Relaxed structures from a DFT study of interstitial O near the interface of SiO2 on 4H-SiC(11-20)

They can include metastable forms and reference structures, such as a clean host or a free molecule. Learned potentials proposed many of the starting structures, and made any amorphous part.

A periodic cell (C80H4O58Si106, charge -1, net moment 1 μB), relaxed in r2SCAN:
248
Lattice="10.6618 0 0 0 10.0772 0 0.455 0.5969 26.1351" pbc="T T T"
C 4.413 7.033 0.431
C 2.824 2.062 0.61
C 8.148 2.166 0.561
Si 2.786 0.144 0.652
Si 8.136 0.31 0.746
Si 4.566 5.167 0.657
Si 1.024 2.639 0.799
Si 6.335 2.704 0.843
C 0.929 4.532 0.78
C 6.335 4.579 0.84
Si 9.894 5.34 0.786
C 9.99 7.208 0.774
C 1.052 9.515 0.796
Si 1.094 7.668 0.924
O 6.563 8.508 0.889
C 6.437 9.877 0.969
Si 3.696 2.702 2.211
Si 9.047 2.753 2.169
C 3.683 4.582 2.22
Si 3.774 7.714 2.18
C 3.68 9.617 2.217
Si 0.121 0.172 2.276
C 0.136 2.058 2.297
C 9.045 4.611 2.28
Si 1.912 5.181 2.287
Si 9.02 7.759 2.298
C 9.023 9.668 2.262
Si 5.414 0.252 2.362
C 5.447 2.107 2.358
Si 7.266 5.253 2.353
C 2.007 7.051 2.354
C 7.42 7.002 2.53
C 8.137 2.105 3.749
Si 2.805 0.171 3.776
Si 8.122 0.206 3.787
C 2.804 2.072 3.766
Si 1.024 2.697 3.819
Si 6.357 2.72 3.85
C 1.029 4.579 3.831
Si 4.593 5.215 3.776
Si 9.916 5.245 3.811
C 4.622 7.109 3.757
C 9.984 7.139 3.83
Si 1.078 7.731 3.845
Si 6.413 7.722 3.811
C 1.044 9.621 3.806
C 6.352 9.627 3.848
C 6.348 4.578 3.855
Si 0.14 0.181 5.337
Si 3.7 2.698 5.317
Si 9.025 2.714 5.31
C 3.7 4.588 5.328
C 9.029 4.602 5.348
Si 1.929 5.219 5.348
Si 3.725 7.736 5.307
Si 9.039 7.745 5.338
C 3.7 9.627 5.327
C 9.025 9.641 5.335
Si 5.479 0.175 5.364
C 0.138 2.075 5.354
C 5.472 2.069 5.376
Si 7.251 5.245 5.353
C 1.956 7.112 5.374
C 7.261 7.131 5.404
Si 2.809 0.181 6.861
Si 8.14 0.188 6.87
C 2.805 2.078 6.862
C 8.139 2.085 6.868
Si 1.029 2.704 6.883
Si 6.361 2.708 6.892
C 1.036 4.592 6.89
C 6.369 4.593 6.898
Si 4.596 5.223 6.864
Si 9.921 5.229 6.874
C 4.604 7.118 6.862
C 9.933 7.124 6.887
Si 1.046 7.741 6.884
Si 6.379 7.747 6.9
C 1.032 9.631 6.882
C 6.365 9.634 6.906
C 5.47 2.082 8.436
C 10.801 2.082 8.434
Si 3.693 2.703 8.397
Si 9.026 2.708 8.405
C 3.703 4.592 8.41
C 9.036 4.596 8.416
Si 1.929 5.224 8.417
Si 7.26 5.227 8.42
C 1.935 7.12 8.422
C 7.269 7.119 8.436
Si 3.711 7.741 8.389
Si 9.041 7.746 8.412
C 3.697 9.63 8.408
C 9.029 9.635 8.415
Si 5.474 10.266 8.422
Si 10.804 10.265 8.415
C 2.799 2.075 9.932
Si 4.599 5.221 9.941
Si 9.931 5.227 9.94
C 4.607 7.115 9.922
Si 1.048 7.747 9.948
Si 6.382 7.745 9.948
Si 2.804 10.259 9.939
Si 8.137 10.265 9.945
C 8.132 2.083 9.952
Si 1.026 2.707 9.972
Si 6.356 2.706 9.967
C 1.044 4.594 9.965
C 6.374 4.593 9.964
C 9.94 7.122 9.95
C 1.027 9.639 9.962
C 6.36 9.635 9.963
Si 3.719 7.731 11.444
C 5.456 2.084 11.515
C 10.786 2.099 11.543
Si 3.68 2.698 11.458
Si 9.016 2.71 11.483
C 3.71 4.58 11.482
C 9.049 4.598 11.48
Si 1.944 5.227 11.494
Si 7.272 5.226 11.486
C 1.945 7.121 11.479
C 7.298 7.122 11.476
Si 9.066 7.753 11.481
C 3.692 9.621 11.482
C 9.022 9.64 11.485
Si 5.457 10.27 11.486
Si 10.796 10.277 11.5
C 2.746 2.053 12.943
C 4.669 7.053 12.917
C 8.097 2.066 13.018
C 6.394 4.588 13.044
Si 4.613 5.177 13.019
Si 9.966 5.25 12.989
C 9.97 7.133 13.028
Si 1.088 7.762 13.023
Si 6.401 7.758 12.975
C 1.012 9.639 13.04
C 6.321 9.648 13.019
Si 8.099 10.246 13.013
Si 2.779 10.251 13.01
Si 1.029 2.743 13.093
Si 6.343 2.706 13.063
C 1.095 4.639 13.071
Si 3.874 7.697 14.408
Si 3.58 2.613 14.463
Si 8.983 2.752 14.461
C 9.053 4.631 14.499
Si 7.303 5.32 14.515
C 2.093 7.221 14.532
C 7.278 7.179 14.521
C 3.738 9.539 14.497
C 9.001 9.577 14.498
Si 10.711 10.233 14.543
C 5.368 2.057 14.591
C 10.725 2.053 14.627
C 3.739 4.517 14.605
Si 2.006 5.343 14.614
Si 9.037 7.721 14.55
Si 5.463 10.24 14.603
H 8.508 9.951 15.402
H 2.881 2.109 15.661
O 4.771 7.278 15.749
O 0.975 5.066 15.844
O 3.07 9.495 15.82
O 5.481 2.714 15.904
O 6.454 5.026 15.88
Si 10.03 5.331 15.935
O 9.718 6.942 15.877
O 0.574 9.47 15.894
O 6.208 9.484 15.863
O 0.318 2.439 16.048
O 8.43 2.373 15.976
Si 5.004 4.308 15.997
Si 6.307 7.836 15.981
Si 1.802 8.413 15.951
Si 9.649 2.831 16.974
O 9.602 4.453 17.242
O 1.712 7.552 17.3
O 4.371 4.643 17.431
O 6.959 7.497 17.428
O 9.566 2.099 18.374
Si 1.808 7.748 18.891
Si 7.186 8.125 18.914
Si 4.58 4.213 18.963
O 8.671 8.787 19.003
O 3.397 7.968 19.144
O 5.907 9.113 19.131
O 4.004 2.737 19.179
O 6.15 4.22 19.326
O 0.728 8.908 19.255
O 3.659 10.375 19.59
O 1.446 6.42 19.751
Si 4.44 9.007 19.808
O 3.778 5.217 19.913
Si 9.286 2.067 19.962
Si 9.95 9.156 19.961
O 7.109 7.05 20.104
Si 3.282 1.717 20.176
O 1.694 1.986 20.192
O 7.744 2.383 20.308
O 9.747 0.605 20.413
Si 6.862 3.682 20.682
Si 2.468 5.639 20.747
O 10.152 3.151 20.778
Si 0.994 2.929 21.309
O 7.726 4.877 21.316
O 10.007 8.323 21.338
O 1.718 4.37 21.38
O 4.608 8.621 21.363
Si 7.172 6.369 21.571
O 3.7 1.815 21.727
O 5.73 3.359 21.771
O 3.009 6.578 21.941
O 5.681 6.401 22.224
Si 4.373 7.354 22.339
Si 4.985 2.208 22.609
O 8.196 7.064 22.589
O 5.949 0.934 22.683
Si 9.14 8.363 22.7
O 8.236 9.702 22.725
O 1.055 2.231 22.776
Si 7.163 10.512 23.625
O 4.168 7.897 23.828
O 9.965 3.525 24.008
O 10.112 8.31 23.99
O 7.868 1.814 24.135
O 4.518 2.733 24.052
Si 0.844 3.037 24.174
O 2.22 3.932 24.324
O 7.581 4.391 24.437
O 6.424 9.449 24.598
Si 8.586 3.124 24.791
Si 3.639 3.575 25.12
O 7.31 7.129 25.101
Si 3.712 8.323 25.304
O 4.347 4.995 25.481
Si 7.761 5.624 25.495
Si 10.232 8.977 25.465
O 3.783 9.969 25.47
O 2.236 7.755 25.637
O 0.863 10.007 25.598
O 9.023 10.05 25.589
O 0.758 2.443 25.678
O 9.38 5.61 25.654
H 6.023 2.795 25.832
Si 6.422 8.312 25.761
H 1.916 5.509 26.041

A periodic cell (C80H4O58Si106, charge -2), relaxed in r2SCAN:
248
Lattice="10.6618 0 0 0 10.0772 0 0.455 0.5969 26.1351" pbc="T T T"
C 4.442 7.063 0.45
C 2.83 2.068 0.612
C 8.143 2.174 0.558
Si 2.811 0.144 0.657
Si 8.054 0.304 0.748
Si 4.585 5.187 0.667
Si 1.028 2.638 0.806
Si 6.329 2.703 0.831
C 0.93 4.534 0.784
Si 9.893 5.348 0.788
C 9.989 7.22 0.773
O 6.736 8.502 0.836
C 1.07 9.519 0.797
C 6.352 9.948 0.831
C 6.342 4.584 0.853
Si 1.098 7.673 0.927
Si 3.709 2.699 2.208
Si 9.043 2.748 2.154
C 3.687 4.585 2.222
Si 3.78 7.725 2.187
C 3.687 9.618 2.23
Si 0.111 0.166 2.266
Si 5.458 0.222 2.304
C 0.136 2.054 2.297
C 5.45 2.094 2.347
C 9.052 4.603 2.279
Si 1.916 5.183 2.289
Si 9.007 7.764 2.298
C 9.015 9.664 2.252
Si 7.274 5.247 2.369
C 2.011 7.052 2.36
C 7.445 6.968 2.596
C 8.137 2.099 3.746
Si 2.81 0.169 3.77
Si 8.113 0.197 3.769
C 2.805 2.072 3.767
Si 1.024 2.695 3.813
Si 6.354 2.707 3.837
C 1.029 4.578 3.833
Si 4.596 5.213 3.776
Si 9.911 5.25 3.805
C 4.622 7.105 3.768
C 9.993 7.141 3.834
Si 1.081 7.734 3.845
Si 6.416 7.721 3.816
C 1.044 9.623 3.805
C 6.349 9.619 3.85
C 6.342 4.562 3.862
Si 0.137 0.178 5.328
Si 3.702 2.696 5.311
Si 9.021 2.712 5.299
C 3.699 4.586 5.333
C 9.027 4.6 5.347
Si 1.929 5.218 5.344
Si 7.251 5.248 5.342
Si 3.726 7.735 5.308
Si 9.036 7.744 5.332
C 3.698 9.624 5.332
C 9.022 9.64 5.334
Si 5.48 0.168 5.353
C 0.137 2.074 5.354
C 5.471 2.062 5.376
C 1.959 7.111 5.38
C 7.259 7.131 5.423
Si 2.808 0.179 6.856
Si 8.137 0.185 6.861
C 2.804 2.076 6.864
C 8.137 2.083 6.867
Si 1.027 2.702 6.877
Si 6.36 2.705 6.884
C 1.034 4.59 6.892
C 6.369 4.591 6.899
Si 4.597 5.222 6.86
Si 9.919 5.228 6.867
C 4.604 7.117 6.87
C 9.932 7.122 6.89
Si 1.045 7.741 6.88
Si 6.378 7.748 6.906
C 1.031 9.63 6.884
C 6.362 9.634 6.912
C 5.468 2.082 8.438
C 10.799 2.081 8.435
Si 3.692 2.702 8.393
Si 9.023 2.707 8.399
C 3.702 4.591 8.412
C 9.035 4.595 8.417
Si 1.928 5.224 8.413
Si 7.258 5.226 8.415
C 1.934 7.119 8.426
C 7.269 7.118 8.447
Si 3.71 7.74 8.387
Si 9.04 7.744 8.409
C 3.696 9.629 8.412
C 9.027 9.634 8.416
Si 5.473 10.265 8.418
Si 10.802 10.263 8.409
C 2.798 2.075 9.934
Si 4.598 5.22 9.938
Si 9.929 5.226 9.936
C 4.606 7.114 9.927
Si 1.047 7.746 9.946
Si 6.381 7.745 9.949
Si 2.803 10.259 9.936
Si 8.135 10.264 9.941
C 8.131 2.083 9.953
Si 1.025 2.707 9.968
Si 6.354 2.706 9.962
C 1.042 4.593 9.967
C 6.373 4.592 9.967
C 9.939 7.121 9.954
C 1.025 9.639 9.964
C 6.358 9.635 9.966
Si 3.719 7.73 11.444
C 5.454 2.084 11.516
C 10.784 2.098 11.544
Si 3.678 2.697 11.456
Si 9.014 2.71 11.48
C 3.709 4.579 11.485
C 9.048 4.598 11.481
Si 1.943 5.227 11.492
Si 7.271 5.226 11.484
C 1.944 7.121 11.482
C 7.297 7.122 11.481
Si 9.066 7.753 11.479
C 3.69 9.621 11.484
C 9.02 9.64 11.487
Si 5.456 10.27 11.485
Si 10.795 10.276 11.496
C 2.744 2.053 12.944
C 4.668 7.053 12.92
C 8.095 2.067 13.019
C 6.393 4.589 13.046
Si 4.612 5.177 13.018
Si 9.964 5.251 12.986
C 9.969 7.133 13.03
Si 1.087 7.762 13.021
Si 6.401 7.758 12.976
C 1.011 9.639 13.041
C 6.32 9.649 13.021
Si 8.098 10.246 13.011
Si 2.778 10.251 13.009
Si 1.027 2.743 13.09
Si 6.342 2.707 13.06
C 1.094 4.639 13.072
Si 3.874 7.698 14.408
Si 3.579 2.614 14.461
Si 8.982 2.753 14.46
C 9.052 4.633 14.499
Si 7.301 5.321 14.514
C 2.093 7.222 14.534
C 7.277 7.181 14.525
Si 9.036 7.722 14.549
C 3.737 9.54 14.496
C 9 9.578 14.498
Si 10.71 10.234 14.541
C 5.366 2.058 14.59
C 10.724 2.054 14.626
C 3.739 4.518 14.607
Si 2.005 5.344 14.613
Si 5.462 10.241 14.6
H 8.507 9.952 15.403
H 2.883 2.111 15.662
O 0.974 5.069 15.845
O 4.771 7.283 15.752
O 3.069 9.498 15.821
O 5.483 2.714 15.904
O 6.453 5.027 15.882
Si 10.03 5.333 15.932
O 9.717 6.944 15.878
O 0.573 9.472 15.894
O 6.206 9.489 15.864
O 0.318 2.441 16.048
O 8.431 2.375 15.977
Si 5.004 4.307 15.998
Si 6.307 7.84 15.984
Si 1.802 8.415 15.952
Si 9.649 2.834 16.974
O 9.602 4.457 17.241
O 1.715 7.556 17.301
O 4.373 4.64 17.432
O 6.961 7.507 17.431
O 9.57 2.106 18.375
Si 1.809 7.755 18.894
Si 7.183 8.132 18.922
Si 4.587 4.216 18.968
O 8.669 8.794 19.012
O 3.397 7.981 19.146
O 5.905 9.121 19.132
O 4.013 2.74 19.183
O 6.157 4.229 19.324
O 0.725 8.912 19.251
O 3.66 10.382 19.601
O 1.449 6.425 19.748
Si 4.44 9.014 19.821
O 3.779 5.223 19.907
Si 9.292 2.078 19.966
Si 9.95 9.162 19.971
O 7.1 7.051 20.102
Si 3.289 1.726 20.19
O 1.701 1.998 20.196
O 7.751 2.398 20.302
O 9.756 0.616 20.407
Si 6.867 3.694 20.687
Si 2.473 5.647 20.749
O 10.162 3.163 20.775
Si 1 2.937 21.32
O 7.731 4.891 21.315
O 10.017 8.336 21.347
O 1.722 4.379 21.378
O 4.612 8.626 21.371
Si 7.172 6.382 21.579
O 3.707 1.829 21.735
O 5.729 3.369 21.762
O 3.013 6.59 21.934
O 5.678 6.402 22.22
Si 4.376 7.36 22.355
Si 4.994 2.221 22.623
O 8.195 7.093 22.578
O 5.952 0.947 22.691
Si 9.139 8.393 22.711
O 8.251 9.739 22.708
O 1.062 2.24 22.781
Si 7.17 10.523 23.643
O 4.156 7.889 23.838
O 4.52 2.768 24.049
O 9.974 3.533 24.012
O 10.108 8.33 23.997
O 7.871 1.845 24.097
Si 0.849 3.045 24.187
O 2.225 3.942 24.328
O 7.594 4.404 24.432
O 6.433 9.389 24.525
Si 8.589 3.13 24.8
Si 3.647 3.596 25.135
O 7.288 7.11 25.086
Si 3.731 8.331 25.323
O 4.341 5.025 25.491
Si 7.761 5.627 25.505
Si 10.232 9.011 25.474
O 3.777 9.975 25.458
O 0.899 9.996 25.589
O 9.067 10.126 25.563
O 0.768 2.441 25.681
O 9.383 5.62 25.655
O 2.26 7.744 25.656
H 6.001 2.891 25.802
Si 6.467 8.339 25.774
H 1.922 5.512 26.049

A periodic cell (C80H4O58Si106, charge -2), relaxed in r2SCAN:
248
Lattice="10.6618 0 0 0 10.0772 0 0.455 0.5969 26.1351" pbc="T T T"
C 4.368 7.144 0.405
Si 2.8 0.167 0.632
C 2.833 2.091 0.61
C 8.106 2.121 0.573
Si 7.939 0.207 0.715
Si 4.598 5.273 0.652
C 6.276 9.754 0.742
Si 1.039 2.654 0.807
Si 6.323 2.72 0.828
C 0.951 4.545 0.804
Si 9.923 5.346 0.807
C 10.011 7.219 0.773
C 1.056 9.535 0.785
C 6.361 4.623 0.865
Si 1.121 7.685 0.903
O 6.331 7.337 1.589
Si 9.035 2.714 2.147
Si 0.11 0.184 2.25
Si 5.466 0.162 2.213
Si 3.724 2.704 2.2
C 3.712 4.6 2.222
Si 3.783 7.733 2.152
C 3.672 9.628 2.213
C 9.005 9.686 2.24
C 0.14 2.063 2.296
C 5.461 2.07 2.341
C 9.067 4.588 2.304
Si 1.939 5.192 2.292
Si 9.074 7.813 2.277
Si 7.297 5.19 2.371
C 2.002 7.059 2.359
C 7.398 7.056 2.47
Si 2.812 0.171 3.751
Si 8.12 0.192 3.775
C 2.809 2.076 3.763
C 8.143 2.09 3.757
Si 1.032 2.692 3.811
Si 6.358 2.691 3.828
C 1.045 4.575 3.838
Si 4.606 5.221 3.772
Si 9.935 5.22 3.821
C 4.632 7.112 3.769
C 9.948 7.122 3.826
Si 1.065 7.731 3.827
C 1.034 9.621 3.797
C 6.354 9.624 3.835
C 6.367 4.567 3.874
Si 6.41 7.749 3.877
Si 0.144 0.175 5.325
Si 5.477 0.17 5.338
Si 3.703 2.693 5.306
Si 9.028 2.699 5.305
C 3.711 4.584 5.333
Si 1.939 5.214 5.346
Si 3.723 7.733 5.298
Si 9.042 7.741 5.345
C 3.697 9.623 5.323
C 9.027 9.632 5.337
C 0.143 2.069 5.355
C 5.474 2.063 5.373
C 9.039 4.588 5.362
Si 7.26 5.219 5.373
C 1.947 7.108 5.367
C 7.277 7.108 5.423
Si 2.812 0.175 6.85
Si 8.139 0.179 6.863
C 2.809 2.072 6.863
C 8.141 2.075 6.871
Si 1.034 2.696 6.877
Si 6.362 2.693 6.885
C 1.044 4.585 6.895
C 6.37 4.58 6.911
Si 4.599 5.215 6.862
Si 9.931 5.219 6.877
C 4.603 7.111 6.865
C 9.94 7.114 6.892
Si 1.051 7.737 6.879
Si 6.378 7.739 6.902
C 1.035 9.625 6.882
C 6.364 9.625 6.901
C 5.472 2.072 8.437
C 10.803 2.075 8.435
Si 3.696 2.695 8.393
Si 9.028 2.699 8.402
C 3.708 4.584 8.414
C 9.04 4.588 8.421
Si 1.934 5.217 8.416
Si 7.263 5.218 8.423
C 1.939 7.113 8.424
C 7.271 7.111 8.44
Si 3.713 7.734 8.387
Si 9.044 7.738 8.411
C 3.698 9.623 8.408
C 9.03 9.627 8.415
Si 5.475 10.256 8.414
Si 10.806 10.258 8.408
C 2.801 2.068 9.933
Si 4.602 5.213 9.94
Si 9.934 5.219 9.94
C 4.609 7.108 9.925
Si 1.051 7.74 9.945
Si 6.384 7.738 9.948
Si 2.806 10.252 9.934
Si 8.138 10.257 9.941
C 8.134 2.076 9.954
Si 1.028 2.7 9.969
Si 6.358 2.697 9.963
C 1.047 4.587 9.968
C 6.377 4.585 9.969
C 9.943 7.114 9.952
C 1.028 9.632 9.961
C 6.361 9.628 9.963
Si 3.722 7.723 11.444
C 5.457 2.077 11.515
C 10.787 2.092 11.543
Si 3.681 2.69 11.456
Si 9.018 2.703 11.482
C 3.713 4.572 11.484
C 9.052 4.59 11.482
Si 1.947 5.22 11.493
Si 7.275 5.218 11.486
C 1.947 7.115 11.479
C 7.3 7.114 11.478
Si 9.069 7.747 11.48
C 3.693 9.614 11.482
C 9.023 9.633 11.485
Si 5.458 10.262 11.483
Si 10.798 10.27 11.495
C 2.748 2.046 12.944
C 4.67 7.046 12.918
C 8.098 2.06 13.02
C 6.396 4.581 13.045
Si 4.615 5.17 13.019
Si 9.968 5.244 12.988
C 9.972 7.127 13.028
Si 1.09 7.756 13.021
Si 6.403 7.751 12.975
C 1.014 9.633 13.037
C 6.322 9.641 13.018
Si 2.78 10.244 13.008
Si 8.1 10.24 13.011
Si 1.031 2.737 13.09
Si 6.345 2.699 13.061
C 1.098 4.633 13.071
Si 3.876 7.691 14.408
Si 3.582 2.606 14.462
Si 8.985 2.748 14.462
C 9.055 4.626 14.498
Si 7.305 5.314 14.514
C 2.095 7.216 14.531
C 7.28 7.173 14.522
Si 9.038 7.715 14.548
C 3.738 9.533 14.496
C 9.002 9.571 14.495
Si 10.711 10.23 14.537
C 5.37 2.05 14.59
C 10.726 2.049 14.625
C 3.742 4.51 14.606
Si 2.008 5.337 14.613
Si 5.464 10.232 14.601
H 8.511 9.945 15.401
H 2.885 2.102 15.661
O 4.772 7.272 15.749
O 0.977 5.061 15.842
O 3.071 9.487 15.821
O 5.484 2.705 15.903
O 6.457 5.016 15.879
Si 10.033 5.327 15.933
O 9.72 6.938 15.874
O 0.576 9.472 15.887
O 6.21 9.476 15.861
O 0.321 2.434 16.046
O 8.435 2.368 15.978
Si 5.007 4.299 16
Si 6.309 7.827 15.987
Si 1.799 8.41 15.951
Si 9.654 2.826 16.978
O 9.604 4.45 17.239
O 1.683 7.552 17.294
O 4.376 4.637 17.43
O 6.96 7.484 17.431
O 9.579 2.103 18.379
Si 1.776 7.758 18.889
Si 7.167 8.137 18.917
Si 4.583 4.23 18.974
O 8.644 8.819 18.986
O 3.362 7.997 19.122
O 5.877 9.119 19.076
O 4.011 2.756 19.195
O 6.152 4.257 19.333
O 0.69 8.908 19.255
O 3.648 10.4 19.574
O 1.422 6.42 19.73
Si 4.42 9.024 19.783
O 3.764 5.247 19.89
Si 9.29 2.084 19.972
Si 9.913 9.163 19.971
O 7.097 7.09 20.127
Si 3.288 1.733 20.195
O 1.699 2.003 20.207
O 7.752 2.428 20.291
O 9.74 0.619 20.413
Si 6.865 3.716 20.695
Si 2.456 5.66 20.735
O 10.161 3.168 20.778
Si 0.999 2.948 21.326
O 7.717 4.92 21.329
O 9.938 8.314 21.332
O 4.617 8.633 21.323
O 1.722 4.389 21.374
Si 7.144 6.407 21.604
O 3.709 1.824 21.738
O 5.73 3.366 21.763
O 2.986 6.624 21.903
O 5.638 6.406 22.212
Si 4.353 7.39 22.327
Si 4.994 2.221 22.632
O 8.128 7.122 22.641
O 5.941 0.945 22.716
Si 9.102 8.409 22.727
O 8.268 9.786 22.73
O 1.059 2.268 22.794
Si 7.151 10.514 23.688
O 4.102 7.964 23.776
O 4.508 2.807 24.041
O 9.948 3.541 24.021
O 10.139 8.322 23.967
O 7.831 1.876 24.131
Si 0.831 3.076 24.195
O 2.21 3.977 24.342
O 7.599 4.508 24.479
O 6.466 9.358 24.555
Si 8.549 3.176 24.812
Si 3.646 3.635 25.133
Si 3.723 8.393 25.27
O 7.49 7.341 25.369
Si 10.236 8.982 25.449
O 3.739 10.044 25.406
O 4.35 5.056 25.503
Si 7.801 5.771 25.541
O 2.236 7.795 25.606
O 0.851 10.03 25.598
O 9.012 10.022 25.566
O 0.759 2.471 25.69
O 9.429 5.588 25.683
H 5.986 2.935 25.797
H 1.93 5.532 26.063
Si 6.535 8.637 26.125

A periodic cell (C80H4O58Si106, charge -2), relaxed in r2SCAN:
248
Lattice="10.6618 0 0 0 10.0772 0 0.455 0.5969 26.1351" pbc="T T T"
C 4.444 7.064 0.483
Si 2.79 0.154 0.644
C 8.042 1.975 0.558
C 2.81 2.074 0.601
Si 4.534 5.161 0.637
C 6.242 4.412 0.709
Si 8.073 0.071 0.833
Si 6.269 2.564 0.779
Si 1.011 2.665 0.803
C 0.902 4.549 0.764
Si 9.861 5.347 0.79
C 9.985 7.226 0.774
C 1.058 9.525 0.792
Si 1.112 7.675 0.914
C 6.663 8.947 1.316
O 6.913 6.561 1.662
Si 3.706 2.662 2.21
Si 8.983 2.71 2.166
C 3.678 4.565 2.214
Si 7.158 4.999 2.207
Si 3.749 7.707 2.185
C 3.683 9.604 2.203
Si 0.178 0.24 2.282
C 5.453 1.957 2.31
C 0.134 2.106 2.3
C 8.982 4.61 2.256
Si 1.89 5.173 2.281
C 7.264 7.803 2.272
Si 9.134 7.913 2.317
C 9.112 9.759 2.322
Si 5.482 10.12 2.346
C 1.993 7.043 2.353
C 4.638 7.133 3.745
Si 2.827 0.185 3.78
C 2.801 2.079 3.766
C 8.139 2.114 3.78
Si 1.025 2.721 3.835
Si 6.348 2.685 3.813
C 1.005 4.595 3.822
C 6.335 4.577 3.804
Si 4.588 5.226 3.775
Si 9.888 5.236 3.788
C 9.934 7.135 3.81
Si 1.065 7.738 3.833
C 1.062 9.633 3.804
Si 8.152 0.242 3.852
Si 6.37 7.872 3.911
C 6.355 9.718 3.947
Si 0.158 0.198 5.349
Si 3.683 2.729 5.321
Si 9.028 2.728 5.334
C 3.692 4.611 5.314
C 9.021 4.613 5.34
Si 1.917 5.221 5.345
Si 7.235 5.239 5.324
C 7.276 7.129 5.35
Si 3.716 7.756 5.308
Si 9.045 7.76 5.347
C 3.704 9.645 5.333
Si 5.461 0.246 5.421
C 0.136 2.088 5.359
C 5.459 2.12 5.387
C 1.942 7.122 5.355
C 9.046 9.649 5.361
Si 4.599 5.241 6.844
C 4.606 7.133 6.844
Si 2.812 0.199 6.872
Si 8.148 0.207 6.891
C 2.805 2.094 6.873
C 8.136 2.098 6.878
Si 1.03 2.723 6.887
Si 6.366 2.735 6.909
C 1.037 4.606 6.886
C 6.372 4.614 6.88
Si 9.927 5.234 6.876
C 9.936 7.132 6.874
Si 1.05 7.756 6.882
Si 6.38 7.758 6.883
C 1.04 9.643 6.887
C 6.374 9.648 6.917
Si 0.147 0.203 8.423
Si 5.48 0.203 8.435
C 5.469 2.094 8.441
C 10.802 2.097 8.443
Si 3.698 2.717 8.409
Si 9.022 2.727 8.414
C 3.712 4.606 8.401
C 9.045 4.609 8.414
Si 1.933 5.237 8.41
Si 7.271 5.227 8.414
C 1.943 7.131 8.41
C 7.274 7.126 8.408
Si 3.716 7.756 8.382
Si 9.047 7.758 8.409
C 3.707 9.643 8.409
C 9.037 9.646 8.423
C 2.803 2.085 9.94
Si 4.611 5.226 9.935
Si 9.942 5.24 9.93
C 4.616 7.124 9.908
C 9.949 7.131 9.94
Si 1.058 7.757 9.939
Si 6.391 7.756 9.934
Si 2.814 10.272 9.942
C 8.138 2.094 9.966
Si 1.035 2.719 9.981
Si 6.362 2.724 9.965
C 1.056 4.604 9.963
C 6.386 4.607 9.957
C 1.039 9.647 9.962
C 6.37 9.645 9.968
Si 8.146 10.277 9.954
Si 3.731 7.74 11.434
C 5.465 2.094 11.524
C 10.793 2.106 11.549
Si 3.689 2.71 11.459
Si 9.027 2.719 11.493
C 3.725 4.59 11.479
C 9.063 4.605 11.478
Si 1.96 5.23 11.491
Si 7.285 5.237 11.473
C 1.956 7.128 11.47
C 7.309 7.131 11.461
Si 9.076 7.763 11.47
C 3.703 9.629 11.484
C 9.038 9.649 11.487
Si 5.468 10.281 11.493
Si 10.809 10.287 11.498
C 4.682 7.063 12.908
C 2.757 2.058 12.95
C 8.106 2.071 13.028
C 6.41 4.595 13.041
Si 4.63 5.187 13.007
Si 9.98 5.25 12.985
C 9.982 7.136 13.02
Si 1.101 7.768 13.014
Si 6.416 7.766 12.963
C 1.027 9.644 13.039
C 6.339 9.655 13.024
Si 2.793 10.258 13.012
Si 8.116 10.253 13.014
Si 6.355 2.712 13.07
Si 1.039 2.751 13.09
C 1.111 4.646 13.071
Si 3.887 7.703 14.398
Si 3.591 2.617 14.464
Si 8.996 2.759 14.463
C 9.069 4.637 14.504
Si 7.317 5.32 14.51
C 2.106 7.227 14.53
C 7.292 7.181 14.515
Si 9.052 7.724 14.541
C 3.754 9.544 14.502
C 9.018 9.579 14.499
Si 10.726 10.237 14.54
C 5.379 2.061 14.6
C 10.739 2.055 14.628
C 3.756 4.522 14.603
Si 2.023 5.348 14.604
Si 5.479 10.246 14.603
H 8.525 9.95 15.405
H 2.893 2.126 15.67
O 4.782 7.277 15.743
O 0.996 5.074 15.845
O 3.09 9.491 15.834
O 5.492 2.719 15.921
O 6.465 5.033 15.881
Si 10.05 5.336 15.929
O 9.732 6.947 15.875
Si 1.815 8.417 15.949
O 0.592 9.479 15.897
O 6.222 9.481 15.869
O 8.455 2.379 15.989
Si 5.015 4.313 15.991
Si 6.319 7.832 15.971
O 0.346 2.44 16.051
Si 9.682 2.835 16.972
O 9.634 4.457 17.248
O 1.708 7.561 17.308
O 4.377 4.652 17.429
O 6.956 7.481 17.431
O 9.617 2.094 18.376
Si 1.805 7.737 18.898
Si 7.19 8.102 18.913
Si 4.562 4.201 18.954
O 8.669 8.781 18.993
O 5.913 9.087 19.146
O 3.939 2.743 19.168
O 3.391 7.966 19.156
O 6.129 4.163 19.326
O 0.721 8.884 19.294
O 3.688 10.371 19.612
O 1.458 6.407 19.767
Si 4.446 8.988 19.82
O 3.795 5.215 19.926
Si 9.301 2.049 19.952
Si 9.931 9.137 19.973
O 7.141 7.038 20.121
Si 3.263 1.706 20.18
O 1.67 1.94 20.21
O 7.75 2.343 20.269
O 9.739 0.588 20.429
Si 6.86 3.625 20.668
O 10.146 3.136 20.791
Si 2.48 5.622 20.761
Si 0.987 2.905 21.322
O 7.721 4.828 21.287
O 9.938 8.301 21.347
O 1.728 4.34 21.37
O 4.614 8.588 21.37
Si 7.181 6.319 21.571
O 3.677 1.826 21.729
O 5.769 3.271 21.782
O 3.021 6.548 21.97
O 5.689 6.363 22.22
Si 4.39 7.329 22.359
Si 4.959 2.176 22.633
O 8.218 6.953 22.623
Si 9.094 8.301 22.724
O 5.846 0.851 22.777
O 1.031 2.212 22.79
O 8.105 9.576 22.778
Si 7.104 10.469 23.688
O 4.219 7.901 23.839
O 7.863 1.785 24.048
O 4.481 2.783 24.037
O 9.934 3.494 24.031
O 10.124 8.296 23.972
Si 0.812 3.018 24.19
O 2.17 3.936 24.312
O 7.583 4.373 24.403
Si 8.544 3.067 24.782
O 6.439 9.572 24.848
Si 3.59 3.603 25.111
O 7.305 7.211 25.177
Si 3.78 8.343 25.318
Si 7.715 5.643 25.449
Si 10.252 8.967 25.443
O 4.248 5.048 25.46
O 3.796 9.993 25.459
O 2.287 7.775 25.641
O 0.868 10.009 25.585
O 9.018 10.006 25.578
O 0.742 2.441 25.697
O 9.337 5.612 25.659
H 5.976 2.545 25.796
H 1.881 5.533 26.024
Si 6.53 8.429 26.046
